DFT results

Task: estimate the r²SCAN result for MnZr3N [Cmcm].
Answer: states at the Fermi level 0.69 per eV per atom

Q: What does r²SCAN give for RhMoNb4 [P2/m]?
A: The states at the Fermi level is 0.78 per eV per atom.

Q: What does r²SCAN give for Ga2RhMn [P4/mmm]?
A: The states at the Fermi level is 0.45 per eV per atom.

Task: estimate the r²SCAN result for La3Co2Sn4 [C2/m].
Answer: states at the Fermi level 0.51 per eV per atom

Task: estimate the r²SCAN result for Pt2YLaGe4 [Immm].
Answer: states at the Fermi level 0.31 per eV per atom

Task: estimate the r²SCAN result for Pd5HfGe [P4/mmm].
Answer: states at the Fermi level 0.20 per eV per atom

Q: What does r²SCAN give for Zn11PtSr [C2/m]?
A: The states at the Fermi level is 0.33 per eV per atom.

Q: What does r²SCAN give for Ni2Zr6N [C2/m]?
A: The states at the Fermi level is 0.72 per eV per atom.

Task: estimate the r²SCAN result for CuPd2Rh [P4/mmm].
Answer: states at the Fermi level 0.58 per eV per atom

Q: What does r²SCAN give for Ni5ZrSi [P4/mmm]?
A: The states at the Fermi level is 0.28 per eV per atom.

Q: What does r²SCAN give for Ni9FeTa2 [P4/mmm]?
A: The states at the Fermi level is 0.71 per eV per atom.

Task: estimate the r²SCAN result for Ba4Cu3ScO9 [Pm-3n].
Answer: states at the Fermi level 0.096 per eV per atom

Q: What does r²SCAN give for Sr2InGa3Al4 [P-4m2]?
A: The states at the Fermi level is 0.23 per eV per atom.

Task: estimate the r²SCAN result for Al2NiLu [Cmcm].
Answer: states at the Fermi level 0.37 per eV per atom

Q: What does r²SCAN give for Al3MgBa [I-4m2]?
A: The states at the Fermi level is 0.35 per eV per atom.

Task: estimate the r²SCAN result for PdZr6Sb2 [P-62m].
Answer: states at the Fermi level 0.67 per eV per atom

Task: estimate the r²SCAN result for Y3PtAgAuIn3 [P-6].
Answer: states at the Fermi level 0.35 per eV per atom

Q: What does r²SCAN give for Ti6AsN4 [Cmcm]?
A: The states at the Fermi level is 0.49 per eV per atom.

Task: estimate the r²SCAN result for Nd2Li2Ge3 [Cmcm].
Answer: states at the Fermi level 0.17 per eV per atom

Q: What does r²SCAN+rVV10 give for TlRb2TeS [P21/m]?
A: The states at the Fermi level is 0.12 per eV per atom.

Q: What does r²SCAN give for Sr3Li2 [P42/mnm]?
A: The states at the Fermi level is 0.75 per eV per atom.

Q: What does r²SCAN give for Ti2ZrSc3N6 [C2/m]?
A: The states at the Fermi level is 0.31 per eV per atom.

Task: estimate the r²SCAN result for HfSc2 [Cm].
Answer: states at the Fermi level 0.84 per eV per atom

Q: What does r²SCAN give for YPd4Sn [C2/m]?
A: The states at the Fermi level is 0.37 per eV per atom.

Q: What does r²SCAN+U+rVV10 give for Mn3LiCs4Br12 [Im-3m]?
A: The states at the Fermi level is 0.24 per eV per atom.

Task: estimate the r²SCAN result for Cr16SiC4 [C2/m].
Answer: states at the Fermi level 0.58 per eV per atom

Q: What does r²SCAN give for InPt [C2/m]?
A: The states at the Fermi level is 0.33 per eV per atom.

Q: What does r²SCAN give for RuSc2 [I4/mmm]?
A: The states at the Fermi level is 0.12 per eV per atom.

Task: estimate the r²SCAN result for Ag4PtPd3 [Immm].
Answer: states at the Fermi level 0.47 per eV per atom

Task: estimate the r²SCAN result for Cu2MgLa8 [C2/m].
Answer: states at the Fermi level 0.97 per eV per atom

Task: estimate the r²SCAN result for In12CuCa4 [Im-3m].
Answer: states at the Fermi level 0.44 per eV per atom

Q: What does r²SCAN give for Sc6SiSe5 [C2/m]?
A: The states at the Fermi level is 0.50 per eV per atom.